DFT results

DFT-PBEsol gives tetragonal silver aluminum tin sulfide (AgAlSnS4) (I-4) an average volume per atom of 23.2 A^3/atom. r2SCAN+D3(BJ) gives tetragonal CaGa2SiN4 (I-42m) (at 3 GPa) a static dielectric constant of 11.1. DFT-PBEsol gives Ta2TiCo9 (P-3m1) a mean density of states in a window of roughly ±0.4 eV centred on EF of 1.188 states/eV per atom, an isotropic shear modulus μ (Hill approximation) of 142.7 GPa, an isotropic Young's modulus in the Voigt–Reuss–Hill (VRH) scheme of 362.5 GPa, a Γ-point frequency of the computational cell's topmost phonon branch of 298.6 1/cm, a mixing energy relative to TiCo3 and TaCo3 in the Pm-3m structure of -2.330 meV/atom and a Poisson's ratio νH in the Hill approximation of 0.271. GAM gives CuC4N3 (Ima2) an average electronic part of the relative permittivity of 3.640 and a n∞ (orientational average) of 1.908. DFT-r2SCAN gives tetragonal lithium beryllium tin selenide (Li2BeSnSe4) (I-4) a static dielectric constant of 8.1. DFT-PBEsol gives SrGaAs (P3m1) a bulk modulus of 45 GPa. EAM (force field) gives TaWMo4 (Cmmm) (-1% biaxial strain in the (010) plane) an elastic strain energy of 4.588 meV/atom and a mean in-plane stress σ∥ (positive = tensile) of -4.603 GPa. PET-OMAD-S (machine-learned potential) gives HfZrC2 (P4/mmm) an average volume per atom of 12.5 A^3/atom. DFT-r2SCAN predicts that tetragonal MgSc2CSb (P4/mmm) (remark: without LO-TO splitting) has a maximum zone-center phonon frequency (no LO-TO splitting) of 593 1/cm. DFT-HSE06 predicts that tetragonal vanadium copper silicide (V2CuSi) (P4/mmm) has a softest optical mode frequency at q = 0 (negative if unstable) of 182.0 1/cm. DFT-PBEsol gives half-Heusler HfPtGe (at 15 GPa) (remark: without LO-TO splitting) a maximum zone-center phonon frequency (no LO-TO splitting) of 211 1/cm. DFT (LDA) gives monoclinic Hf2TeSe4S2 (C2) a me* of 1.03 m_0. DSH gives rhombohedral InAlPAs (R3m) (+0.5% (0001) biaxial strain) a calculated minimum vertical band gap of 2.081 eV. DFT-HSE06 predicts that tetragonal ruthenium silicide (RuSi2) (I4/mcm) (cell parameters taken from CoSi2) has a softest optical mode frequency at q = 0 (negative if unstable) of -113.7 1/cm. DFT-PBEsol predicts that cubic Tl4SbBi3 (P-43m) has an average volume per atom of 39.4 A^3/atom. HISS gives tetragonal MgY2Au intermetallic (P4/mmm) an average volume per atom of 25.2 A^3/atom. PET-OMAD-S (machine-learned potential) gives rhombohedral gallium aluminum nitride (GaAlN2) (R3m) (at 6 GPa) an average volume per atom of 10.6 A^3/atom. DFT-HSE06 gives cubic strontium magnesium oxide (Sr3MgO) (Pm-3m) a calculated Eg of 0.00 eV. DFT-PBEsol predicts that orthorhombic calcium sulfide (CaS2) (Immm) (remark: without LO-TO splitting) has a maximum zone-center phonon frequency (no LO-TO splitting) of 459 1/cm. SevenNet-0 (machine-learned potential) predicts that CaTeF6 (Fm-3m) has a formation energy of -2.72 eV/atom. DFT-r2SCAN predicts that tetragonal ScPbO2Cl (I4mm) (remark: doubtful) has a me* of 1.93 m_0. DFT-r2SCAN gives cubic lead fluoride (PbF3) (Fm-3m) (cell parameters taken from SnF3) a static dielectric constant of 9.1. DFT-PBEsol predicts that hexagonal BaAlSn intermetallic (P-6m2) has a mean density of states in a window of roughly ±0.2 eV centred on EF of 0.519 states/eV per atom and an average Fermi velocity of 4.869 10⁵ m/s. DFT-PBEsol gives tetragonal ScNb2Mn3 intermetallic (P4/mmm) (remark: without LO-TO splitting) a maximum zone-center phonon frequency (no LO-TO splitting) of 270 1/cm.